Computed values

formula	space group	system	experimental value	functional	result
L12 FeNi3	Pm-3m	(111) slab	-	r2SCAN meta-GGA	work function Φ 5.05 eV
Fe5Ga3Ge2	P21	-	-	r2SCAN meta-GGA	atomic volume 13.0 Å³/atom
Y2TiN	Immm	NM calculation	-	r2SCAN meta-GGA	atomic volume 21.1 Å³/atom
Cr3Ir5	Amm2	-	-	r2SCAN meta-GGA	calculated electronic band gap 0.00 eV
BaCr2O4	Pmmn	-	-	r2SCAN meta-GGA	net spin moment 0.00 μB per atom
Co8SbO4(PO4)3F4	P1	-	-	r2SCAN+U	calculated density 4.56 g/cc; energy relative to competing phases 54 meV atom⁻¹
silver phosphate	P-43n	-	formation enthalpy = -1005 kJ/mol (298 K)	HSE06 hybrid DFT	enthalpy of formation -1.16 eV atom⁻¹
Ba3LaO4	C2/m	-	-	r2SCAN+rVV10	surface energy of the most stable facet and termination 0.56 J m⁻²; work function Φ for the most stable facet and termination 2.78 eV
La2CoSb4	P-4m2	-	-	r2SCAN meta-GGA	net spin moment 0.00 μB per atom
verbeekite (palladium diselenide)	-	-	PdSe2 (distorted pyrite-type orthorhombic, Pbca): density = 6.77 g/cm³	r2SCANh	calculated minimum direct band gap 0.86 eV; calculated density 6.95 g/cc; energy relative to competing phases 19 meV atom⁻¹
Pd6Ag5Sb	Immm	-	-	r2SCAN meta-GGA	bulk modulus 133 GPa
YOsB4	Pbam	(120) slab	-	r2SCAN+rVV10	work function Φ 3.63 eV
MgZn4S5	P3m1	(10-10) surface	-	r2SCAN meta-GGA	E_surf 0.52 J m⁻²
Mo7CS16	Cm	-	-	r2SCAN+D4	calculated density 4.58 g/cc; energy relative to competing phases 199 meV atom⁻¹
scheelite-type SrZnF4	-	-	-	HSE06 hybrid DFT	calculated minimum direct band gap 7.50 eV; calculated electronic band gap Eg with SOC included 7.50 eV; calculated density 4.31 g/cc; energy relative to competing phases 4 meV atom⁻¹
ZrTaNi6	Pmma	(001) slab, NM calculation	-	r2SCAN meta-GGA	E_surf 2.22 J m⁻²